Simulation summary

Task: estimate the DFT (LDA) result for KNaCdO2 (C2/m, No. 12).
Answer: calculated E_g 1.17 eV